1. ZnS2 (space group Pa-3): r²SCAN, of the electrons alone, at long wavelengths RI 2.746, optical birefringence 0.000
2. BaLu₃Ir₄ (space group #123): r²SCAN density 14.76 g/cc, atomisation energy per atom 6.13 eV per atom, DOS at EF 0.299 per eV per atom
3. TlBaOBr (space group #11): rev-vdW-DF2 net magnetic moment μ 0.0 Bohr magnetons per atom
4. GaAs, doped with 10^19.83 cm⁻³ Be, grown at 875 °C with anion share 0.6: HSE (33% exact exchange) with PBEsol spin-orbit shift acceptor binding energy 0.0205 eV
5. cubic Laves phase ThIr₂: GGA-PBE net magnetic moment μ 0.0 Bohr magnetons per atom
6. HfO2: monoclinic HfO2 with 1 C and 2 F added, structure f1b87f: r²SCAN E − E_initial -3.16 eV
7. H/Si₄/H stack (1% compressive strain, 1.5E13 electrons/cm²): Quantum ESPRESSO (PBE, charged gate) Stark-induced change in the band gap -28 meV, gate voltage Vg 2.04 V, capacitive equivalent thickness 1.70 nm
8. MgIn2Te2O10 (space group P42/mnm), (110) surface: r²SCAN+rVV10 semilocal ionisation potential IP = E_vac − EV 8.59 eV, electron affinity (semilocal DFT) 6.78 eV
9. Na₃LaH₂O₂ (space group #166): r²SCAN density 3.22 g/cc, energy above the lowest-energy combination of other phases 37 meV/atom, atomisation energy per atom 3.74 eV per atom
10. Pd₂ZrAl(101̄2) (space group #194): r²SCAN surface energy σ 1.8 J/m2
11. Ca2AlTaO6 (space group R-3): r²SCAN net magnetic moment μ 0.0 Bohr magnetons per atom
12. Ti₄Cd₅N₃ (space group #166): r²SCAN elongation of the equilibrium crystal shape 1, flatness of the Wulff construction 3.05, fraction of the Wulff shape covered by the predominant {hkl} family 59 %, weighted surface energy γ̄ (Wulff shape) 0.65 J/m2, formation energy of a 5 nm nanoparticle -0.918 eV per atom, Wadell sphericity of the Wulff polyhedron 0.70
13. Sr₃Sn₄Se₇ (space group #1): the study of doping limits (r²SCAN+rVV10, against HSE06's band edges) VBM-referenced Fermi energy at the hole-doping limit -0.62 eV, n-type doping limit (E_CBM − EF) 0.70 eV
14. spinel cadmium indium oxide: HSE calculated bandgap 2.6 eV
15. gallium(III) arsenate (GaAsO₄) (space group #65): r²SCAN net magnetic moment μ 0.0 Bohr magnetons per atom
16. Bi₂Hg₅Si₄F₃₆ (space group #147): HSE06+D3 E_f -2.4 eV per atom
17. NbPSe (space group #71): r²SCAN net magnetic moment μ 0.0 Bohr magnetons per atom
18. In2O3: In2O3 with 2 F and 1 H added, in charge state −1, structure 5e51e2: our DFT code (PBEsol) E − E_initial 0.88 eV
19. (2/3 ML H + 1/3 ML I)/Si(111) under an applied strain of +0.5%: VASP (PBE) (remark: counted from the hydrogen-terminated face) surface stress change -0.0884 N/m
20. Cd-doped GaSe (10^18.31 cm⁻³) grown at 900 °C with an anion share of 1: VASP (PBEsol) log10 of the hole concentration in cm⁻³ 18.09, decimal logarithm of the compensation charge density in cm⁻³ 16.96, dopant supersaturation -0.0293 eV
21. Ir₂Si(001) (space group #62): r²SCAN electron work function 5.0 eV
22. Y₂HgO₄ (space group #164): HSE calculated lowest direct bandgap 3.84 eV
23. Th₃O₄Se₂(001) (space group #139): the study of adsorption in HSE06+D4 (starting from r²SCAN+rVV10's structures) HSE06-D4 adsorption energy of CO -0.65 eV
24. NV⁻ in (0, 0, +1.5)%-strained diamond: ΔSCF r²SCAN with Berry-phase dipoles linear Stark dipole along the z axis 2.10 D